First-principles data

glassy InGaZnO4, O atom (bonded to 1 In, 2 Ga and 1 Zn at 1.94 to 2.24 Å), no defects, quench #1 by r2SCAN with semicore states (remark: such values missed their lab check; a learned potential made the glass) => ¹⁷O quadrupole coupling C_Q (eQV_zz/h) 2.40 MHz
amorphous In-Ga-Zn-O (In:Ga:Zn = 10:1:1), O atom (bonded to 4 In; 3.86 Å from the defect) at an O vacancy (charge 0; the missing O was bonded to 2 In and 1 Zn; nearest metals In at 1.7 Å, In at 1.9 Å, Zn at 2.1 Å, In at 3.4 Å and In at 3.5 Å) by HSE06 on r2SCAN geometries (remark: such values missed their lab check; a learned potential made the glass; it may ionize in a larger cell) => ¹⁷O quadrupole coupling C_Q (eQV_zz/h) 1.97 MHz
amorphous In-Ga-Zn-O (In:Ga:Zn = 1:4:1), O atom (bonded to 2 In and 1 Ga; 3.64 Å from the defect) at an O vacancy (charge 0; the missing O was bonded to 1 In and 1 Ga; nearest metals Ga at 1.6 Å, In at 1.7 Å, Ga at 2.8 Å, Zn at 3.0 Å and Ga at 3.7 Å) by HSE06 on r2SCAN geometries (remark: such values missed their lab check; a learned potential made the glass) => ¹⁷O quadrupole coupling C_Q (eQV_zz/h) 5.46 MHz
amorphous Ga-Zn oxide (Ga:Zn = 2:1), O atom (bonded to 2 Ga at 1.84 to 1.89 Å), defect-free, quenched sample 2 by r²SCAN (remark: such values missed their lab check; a learned potential made the glass) => ¹⁷O quadrupole coupling C_Q (eQV_zz/h) 4.55 MHz, quadrupole asymmetry parameter η 0.50
glassy In2O3, O atom (bonded to 3 In; to 4 In without the defect; 3.29 Å from the defect) at an O vacancy (charge +2; the missing O was bonded to 3 In; nearest metals In at 2.1 Å, In at 2.5 Å, In at 3.3 Å, In at 3.4 Å and In at 3.5 Å) by LAK on r2SCAN geometries (remark: such values missed their lab check; a learned potential made the glass; includes a lasting rearrangement of the glass) => ¹⁷O quadrupole coupling C_Q (eQV_zz/h) -4.20 MHz
amorphous In-Ga-Zn oxide (In:Ga:Zn = 3:1:2), O atom (bonded to 3 In and 1 Zn at 2.00 to 2.20 Å), defect-free, quenched sample 2 by LAK on r2SCAN geometries (remark: such values missed their lab check; a learned potential made the glass) => ¹⁷O quadrupole coupling C_Q (eQV_zz/h) 0.55 MHz
amorphous In-Ga-Zn oxide (In:Ga:Zn = 1:3:2), O atom (bonded to 2 In and 1 Ga; 2.75 Å from the defect) at an O vacancy holding one H (charge -1; as H on metal; the missing O was bonded to 2 In and 1 Ga; nearest metals In at 1.4 Å, In at 1.8 Å, Ga at 2.3 Å, Zn at 3.4 Å and Zn at 3.4 Å) by HSE06 on r2SCAN geometries (remark: such values missed their lab check; a learned potential made the glass; metals trap two of the electrons, and in HSE06 such forms are almost never as stable as charge +1) => ¹⁷O quadrupole coupling C_Q (eQV_zz/h) 3.68 MHz
amorphous In-Ga-Zn-O (In:Ga:Zn = 1:3:6), O atom (bonded to 2 Ga and 1 Zn; to 2 Ga and 2 Zn without the defect; 2.68 Å from the defect) at an O vacancy (charge +2; the missing O was bonded to 1 In, 1 Ga and 1 Zn; nearest metals Ga at 2.3 Å, Zn at 2.4 Å, In at 2.5 Å, Ga at 2.7 Å and Zn at 3.2 Å) by HSE06 on r2SCAN geometries (remark: such values missed their lab check; a learned potential made the glass) => ¹⁷O quadrupole coupling C_Q (eQV_zz/h) 5.47 MHz
amorphous In-Ga oxide (In:Ga = 1:1), O atom (bonded to 1 In and 2 Ga; 3.13 Å from the defect) at interstitial H (charge -1; as a hydroxyl; nearest metals Ga at 2.6 Å, In at 2.6 Å, In at 2.6 Å, In at 2.7 Å and In at 3.2 Å) by HSE06 on r2SCAN geometries (remark: such values missed their lab check; a learned potential made the glass; it may ionize in a larger cell; metals trap two of the electrons, and in HSE06 such forms are almost never as stable as charge +1; the sign means little, as η is near 1) => ¹⁷O quadrupole coupling C_Q (eQV_zz/h) 4.25 MHz
amorphous In-Ga-Zn-O (In:Ga:Zn = 1:1:2), O atom (bonded to 2 In and 1 Ga; to 2 In, 1 Ga and 1 Zn without the defect; 2.78 Å from the defect) at an O vacancy holding one H (charge +1; as H on metal; the missing O was bonded to 1 In, 1 Ga and 2 Zn; nearest metals Zn at 2.0 Å, Zn at 2.0 Å, In at 2.2 Å, Ga at 2.5 Å and Zn at 3.4 Å) by r²SCAN (remark: such values missed their lab check; a learned potential made the glass) => ¹⁷O quadrupole coupling C_Q (eQV_zz/h) 3.56 MHz, quadrupole asymmetry parameter η 0.35
amorphous In-Ga-Zn-O (In:Ga:Zn = 2:1:1), O atom (bonded to 3 In and 1 Ga; 2.83 Å from the defect) at an O vacancy holding one H (charge -1; as H on metal; the missing O was bonded to 4 In; nearest metals In at 1.9 Å, In at 2.4 Å, In at 2.7 Å, In at 2.9 Å and In at 3.5 Å) by LAK on r2SCAN geometries (remark: such values missed their lab check; a learned potential made the glass; it may ionize in a larger cell; metals trap two of the electrons, and in HSE06 such forms are almost never as stable as charge +1) => ¹⁷O quadrupole coupling C_Q (eQV_zz/h) 2.36 MHz
amorphous In-Ga-Zn-O (In:Ga:Zn = 4:1:1), O atom (of a hydroxyl; neighbours In at 2.16 Å (which has 6 O), Zn at 2.21 Å (5 O), In at 2.40 Å (5 O); H at 1.002 Å; 1.0 Å from the defect) at interstitial H (charge -1; as a hydroxyl; nearest metals In at 2.6 Å, In at 2.6 Å, Zn at 2.7 Å, In at 2.8 Å and In at 2.8 Å) by HSE06 on r2SCAN geometries (remark: such values missed their lab check; a learned potential made the glass; metals trap two of the electrons, and in HSE06 such forms are almost never as stable as charge +1) => ¹⁷O quadrupole coupling C_Q (eQV_zz/h) -2.78 MHz, quadrupole asymmetry parameter η 0.61